DFT results

We ran DFT-r2SCAN on a Zn atom (bonded to 4 O; 3.41 Å from the defect) at an O vacancy (charge 0; the missing O was bonded to 1 In and 3 Zn; nearest metals Zn at 1.6 Å, Zn at 2.1 Å, Zn at 2.3 Å, In at 2.6 Å and Zn at 3.3 Å) in amorphous In-Zn mixed oxide with a molar In-to-Zn ratio of 1:5 (remark: such values missed their lab check; a learned potential made the glass) and found that its QCC C_Q for Zn-67 is 12.8 MHz and its ηQ is 0.49. When an added Cl atom (bonded to 3 Ti at 2.35 to 2.63 Å and 2 Hf at 2.42 to 2.56 Å; 1.5 Å into the orthorhombic Hf0.5Zr0.5O2 from the electrode's outer plane that the polarization points towards) at Cl on O's site (1.5 Å into the orthorhombic Hf0.5Zr0.5O2 from the electrode's outer plane that the polarization points towards) in a stack of orthorhombic-phase Hf0.5Zr0.5O2 with TiN(111) top and bottom electrodes and 5.6 O atoms added per nm² is calculated with LAK ΔSCF on r2SCAN geometries (remark: atoms' shifts narrowly missed their lab check; one small model of the interface; the oxide has a head-to-head domain wall; the oxide's binding energies are probably too high), the Cl 2p3/2 XPS peak position in binding energy (EF = 0, calibrated to one measured peak) is 202.07 eV. When a C atom (in C4H10AlO; bonded to 3 H and C; one of 2 alike) of the adsorbed product of the step AlMe2(OiPr) → AlMe(OiPr)* + Me* on bare Ge(100), with buckled dimers (p(2×2)) (coverage 0.78 per nm²) is calculated with PBEsol ΔSCF on r2SCAN+rVV10 geometries (remark: not checked against measurements; the product may have lower forms), the C 1s core-level shift (CLS) referenced to the C atom with 3 H and one C as neighbors in an isolated AlMe2(OiPr) molecule is -0.45 eV. When a Zn atom (bonded to 4 O; 2.82 Å from the defect) at an O vacancy holding one H (charge -1; as H on metal; the missing O was bonded to 3 In; nearest metals In at 2.1 Å, In at 2.2 Å, In at 2.3 Å, Zn at 3.1 Å and Zn at 3.2 Å) in amorphous In-Zn oxide (In:Zn = 1:1) is calculated with DFT-r2SCAN (remark: not checked against measurements; a learned potential made the glass; it may ionize in a larger cell; metals trap two of the electrons, and in HSE06 such forms are almost never as stable as charge +1; without the cell's charged background, about 0.2 eV higher per unit of positive charge; with the core hole its sign may differ), the Zn 1s BE shift (initial state only) vs. mean Zn BE of the defect-free film is 0.21 eV and the initial-state zinc 1s core-electron binding energy minus that of the same atom without the defect is -0.03 eV. When GaN(0001), with NH2 on three in four of the top Ga atoms and NH3 on the rest, after adsorbing 3.8 HCl per nm² (1.05 nm² cell) is calculated with r2SCAN+rVV10 (remark: a rebuilt layer, which a real surface needn't reach; the polar slab has an unscreened field), the pre-modification mean Bader charge, lifted surface Ga bonded to 1 added Cl is 1.69 e and the Bader charge after modification (mean), lifted surface Ga bonded to 1 added Cl is 1.77 e. When Zr(NEtMe)4 adsorbed on hydroxylated bixbyite Y2O3(111), with 3.1 bridging OH per nm² (coverage 0.52 per nm², intact) is calculated with RPBE-D3//r2SCAN+rVV10 (remark: not checked against measurements), the Ead (negative values indicate attraction to the surface) is -1.77 eV. We ran optB88-vdW//rev-vdW-DF2 on the reaction Ru(dmbd)(CO)3* → Ru(CH3C(CH)C(CH2)CH3)(CO)3* + H* on Ru(0001) precovered with 3.8 CO per nm² (1.59 nm² cell, dmbd: 2,3-dimethylbutadiene) (remark: the same calculation in rev-vdW-DF2 missed its lab check on clean surfaces' barriers; a ligand is bound by another atom than usual; an adsorbed state may be short-lived) and found that its energy barrier for the surface reaction from the adsorbed initial state is 0.40 eV. We ran ωB97M-V//ωB97X-D3(BJ) on the gas-phase dissociative ionization e⁻ + NbF5(PMe3) → NbF5 + PMe3⁺ + 2 e⁻ (remark: not checked against measurements) and found that its thermodynamic threshold (T = 0 K) is 8.93 eV. When N on O's site next to Ti on Zr's site in monoclinic ZrO2 (P21/c) (charge 0, spin 1/2, on the O site with 3 Zr at a mean 2.09 Å, about C1 symmetry, nucleus: Zr with 6 O at 2.03 to 2.28 Å and 1 N at 2.24 Å, 2.24 Å from the atom with the most spin) is calculated with DD-PBE0 on HSE06 geometries (remark: not checked against measurements; this charge is never the stable one), the CQ(⁹¹Zr) is -28.1 MHz. When O vacancy with added H near the amorphous Al2O3/amorphous SiO2 interface (2.6 Å into the amorphous Al2O3 from interface 1) is calculated with DFT-HSE06 (remark: one site in one model; the passivant doesn't stay bonded at the defect), the net spin moment of the cell at charge +2 is 1 μ_B, the closest-neighbor bond length of the H atom, to O, charge state +2 is 0.990 Å, the IAO charge of the H atom, charge state +2 is 0.33 e and the highest Hirshfeld atomic spin density, on Al, q = +2 is 0.47 μ_B. When HfO2:(Y,Ta) in the polar Pca2₁ phase, on 6.25% and 6.25% of cation sites respectively ((001) film at -2% biaxial strain, one quasi-random Hf28Y2Ta2O64 cell, uniform polarization reversal with oxygen crossing the cation planes, through Pbcm) is calculated with r2SCAN+rVV10, the volume per cation at the transition state is 32.18 Å3 and the computed electronic band gap (at the transition state) is 4.15 eV. When the aqueous reaction NH2OH + H15FOSi10 (SMILES O[Si]1(F)[SiH]2[SiH2][SiH]3[SiH2][SiH]([SiH2]2)[SiH2][SiH]1[SiH2]3) → H18FNO2Si10 (SMILES NO[Si](O)(F)[SiH]1[SiH2][SiH]2[SiH2][SiH2][SiH2][SiH]([SiH2]2)[SiH2]1) (undissociated molecules at 1 mol/L in pure water, no explicit solvent) is calculated with ωB97M-V/C-PCM//B3LYP-D4 (remark: checked against only a few measurements), the Gibbs free energy of reaction at 25 °C is -64.3 kJ mol⁻¹. When interstitial Mo in amorphous Na2Si2O5 (charge +3, Fermi level at mid-gap, mean over cells' lowest sites) is calculated with r2SCAN+rVV10 on r2SCAN geometries (remark: not checked against measurements; a learned potential made the glass), the incorporation energy with respect to bulk Mo is 2.42 eV and the solution energy (atomic Mo reference) is -3.57 eV. When a free-standing (101) film of 6 cation layers cut from anatase (I41/amd) TiO2 (2×1 cell, bare, doped with 1 Ge for Ti per 39 Å² cell, dopants in the middle layers) is calculated with r2SCAN+rVV10 (remark: not checked against measurements), the dopant-induced mean bond-vector change of cation layer 1 (counted from each surface and averaged over both faces) is 0.01 Å, the dopant-induced mean bond-vector change of cation layer 2 (counted from each surface and averaged over both faces) is 0.02 Å and the dopant-induced mean bond-vector change of cation layer 3 (counted from each surface and averaged over both faces) is 0.04 Å. When a surface F atom (bonded to Al; level with the adsorbate-free surface's top heavy atom; one of 2 alike) beside reacted SiH2Cl2 (split into ClH2Si (on Al and F) and Cl (on Al)) on F/AlN(0001) at θ = 0.75 F per surface Al (coverage 1.00 per nm²) is calculated with r2SCAN on r2SCAN+rVV10 geometries (remark: the slab has an unscreened polarization field; other products may be lower), the Bader charge on F in the ground state is -0.85 e, the Bader charge on core-ionised F, counting the hole's positive charge is -0.01 e and the range of initial-state F 1s core-level shifts among like atoms (max − min) is 0.13 eV. When the reaction Rh(C2H4)2(acac)* → Rh(CH3C(O)CHC(CH2)O)(C2H4)2* + H* on Rh(111) precovered with 10.2 Si per nm² (1.57 nm² cell, acac: acetylacetonate) is calculated with rev-vdW-DF2 (remark: this method missed its lab check on clean surfaces' barriers; the surface itself rearranges), the apparent activation energy relative to the gas-phase reactant is -2.58 eV. We ran HSE06+D3(BJ)//r2SCAN+rVV10 on 2-atom Re cluster on α-SiO2(101) (cristobalite) with a surface F density of 4.9 nm⁻² (unreacted with the surface) (remark: the same calculation in r2SCAN+rVV10 missed its lab check; may include a change of the surface itself; rests on an intact structure that is metastable against reacting with the surface) and found that its ΔE(upright or heaped − flat-lying) is -0.11 eV. When Re impurity at the coincidence-matched Cu(111)/Ta(110) (bcc) heterointerface (substituting on the most compressed Cu site, one solute atom per 0.78 nm², matched at 14:10 surface cells, rotated by 10.2°, Ta strained by 3.1% and -2.7%) is calculated with DFT-r2SCAN (remark: not checked against measurements; an idealized interface, with no sites tried inside the Ta), the segregation energy relative to a substitutional site in bulk Cu (negative = favorable segregation) is -0.09 eV. We ran r2SCAN+rVV10 on a single layer of NbOI2-structured NbOFCl with Cl and F alternating on the bridging sites and the metal atoms paired across Cl (in a form with no polar shift, on its own relaxed lattice) (remark: not checked against measurements) and found that its total energy with respect to the polar structure is 12.11 meV per 8-atom cell. When the surface reaction Ir(CH2CHCH2)3_ads → Ir(CH2CHCH2)2(CH2CCH2)_ads + H_ads on Ir(211) with 7.7 × 10¹⁴ cm⁻² of preadsorbed O (1.82 nm² cell) is calculated with RPBE//rev-vdW-DF2, the energy barrier for the surface reaction from the adsorbed initial state is 3.51 eV and the apparent activation energy relative to the gas-phase reactant is 3.42 eV. When the reaction Cu(CF3C(O)CC(CF3)O)(cod)* → Cu(cod)* + CF3C(O)CC(CF3)O* on Cu(111) (cod: 1,5-cyclooctadiene) is calculated with harmonic transition-state theory on r2SCAN+rVV10//rev-vdW-DF2 (remark: the same calculation in rev-vdW-DF2 missed its lab check on barriers; no saddle, as the path falls straight to the products), the log10 of the forward rate constant in s⁻¹ at 200 °C is 13.0, the log10 of the forward rate constant in s⁻¹ at 300 °C is 13.1 and the log10 of the forward rate constant in s⁻¹ at 400 °C is 13.1. We ran ωB97X-D3(BJ) on the transition state of the gas-phase protolysis Ru(C2H5)Cp(CO)2 + HBr → Ru(C2H5)Br(CO)2 + CpH (singlet path) and found that its interatomic distance R(H-C) of the incipient bond is 1.22 Å and its Mayer's bond order for the nascent hydrogen-carbon bond is 0.61. We ran r2SCAN on r2SCAN+rVV10 geometries on a surface O atom (bonded to 2 Hf, and to P of the adsorbate; 0.1 Å above the adsorbate-free surface's top heavy atom) beside reacted PCl3 (split into Cl2P (on Hf and O) and Cl (on Hf)) on clean m-HfO2(-111) (coverage 0.76 per nm²) (remark: other products may be lower) and found that its Bader charge on O in the ground state is -1.47 e and its Bader charge on core-ionised O, counting the hole's positive charge is -0.88 e. We ran PBEsol on HSE06 geometries on Hg_Si in beta-trisilicon tetranitride (P6_3/m) (charge +1, spin 3/2, about C1 symmetry, nucleus: Si with 4 N at 1.71 to 1.74 Å, 3.66 Å from the atom with the most spin) (remark: the ground state is unsure; the isotropic part lacks core polarization) and found that its Si-29 contact hyperfine constant is 5.04 MHz and its b(²⁹Si) (A∥ = a + 2b) is 0.05 MHz. We ran DD-r2SCAN on Al_Si in zircon-type ZrSiO4 (net spin 1 μB at charge 0 and 0 μB at charge -1) (remark: the same atoms are lower as another defect; such values missed their lab check) and found that its vertical optical emission energy, conduction band to defect, charge 0 before capture is 4.84 eV, its Franck-Condon photoionization energy for electron release from charge -1 is 7.47 eV, its Eem for hole capture at q = -1 (vertical, if radiative) is 0.21 eV and its E_abs for hole photoemission to the valence band from q = 0 (vertical) is 2.84 eV. We ran RPBE on Si diffusion along the Σ11 (332)[1-10] symmetric tilt grain boundary in bcc W (remark: the same calculation in r2SCAN missed its lab check) and found that its Q = E_f + Em along [1-10] (E_f = 0 if no defect must form) is 3.48 eV, its Q = E_f + Em along [11-3] (E_f = 0 if no defect must form) is 2.54 eV, its activation energy in the easiest direction minus the bulk value is -2.15 eV and its activation enthalpy of s·δ·Dgb relative to volume diffusion, lowest-energy direction is -3.31 eV. We ran HSE06 on r2SCAN geometries on an O atom (bonded to 4 Zn; 2.85 Å from the defect) at two interstitial H from a split H2 (charge 0; as one H on metal and a hydroxyl; the metals nearest to either H are Zn at 1.6 Å, Zn at 2.4 Å, Zn at 2.4 Å, Zn at 2.5 Å and In at 2.6 Å) in amorphous In-Zn mixed oxide with a molar In-to-Zn ratio of 1:2 (remark: such values missed their lab check; a learned potential made the glass) and found that its ¹⁷O quadrupole coupling C_Q (eQV_zz/h) is -2.70 MHz. When an O atom (of a hydroxyl; neighbours Ga at 1.88 Å (which has 4 O), In at 2.11 Å (4 O); H at 1.005 Å; 1.0 Å from the defect) at interstitial H (charge +1; as a hydroxyl; nearest metals Ga at 2.4 Å, Ga at 2.5 Å, In at 2.6 Å, Ga at 2.7 Å and In at 3.0 Å) in amorphous In-Ga-Zn oxide (In:Ga:Zn = 1:2:1) is calculated with r2SCAN ΔSCF (remark: a learned potential made the glass; without the cell's charged background, about 0.2 eV higher per unit of positive charge), the ΔEB(O 1s) with respect to the pristine-film O average is 1.53 eV. When Ni_Hf in zircon-type hafnium(IV) silicate (charge -2, spin 1, about C2v symmetry, nucleus: Si with 4 O at 1.61 to 1.64 Å, 3.45 Å from the atom with the most spin, mean of 2 alike) is calculated with DD-PBE0 on HSE06 geometries (remark: the isotropic part lacks core polarization), the Si-29 contact hyperfine constant is -2.88 MHz and the b(²⁹Si) (A∥ = a + 2b) is -0.54 MHz. We ran PBEsol on HSE06 geometries on Sn_C-N_C in C (carbon) (Fd-3m) (charge 0, spin 1/2, about Cs symmetry, nucleus: C with 4 C at 1.53 to 1.55 Å, 2.34 Å from the atom with the most spin, mean of 2 alike) and found that its ¹³C Fermi contact term a is 38.7 MHz, its axial component b of the carbon-13 hyperfine tensor (A∥ = a + 2b) is 3.36 MHz and its atomic spin population (Voronoi partitioning) is 0.033 electrons. When a Ga atom (bonded to 5 O at 1.89 to 2.03 Å) in non-crystalline In–Ga–Zn oxide with [In]:[Ga]:[Zn] = 2:1:3 (defect-free, quenched sample 4) is calculated with LAK on r2SCAN geometries (remark: such values missed their lab check; a learned potential made the glass), the quadrupole interaction constant C_Q of the ⁷¹Ga nucleus is 21.5 MHz. When an ordered monolayer of the carboxylic acid C3H6O2 (R-COOH → RCOO* + H*, R = ethyl, H* on a surface anion) on bare wurtzite ZnO(10-10) is calculated with BEEF-vdW on rev-vdW-DF2 geometries (remark: not checked against measurements; a small difference, which magnifies errors), the incremental reaction energy per added molecule (2.98 → 3.98 nm⁻², negative if exothermic) is -1.3 eV and the incremental reaction energy per added molecule (3.98 → 4.47 nm⁻², negative if exothermic) is -0.8 eV.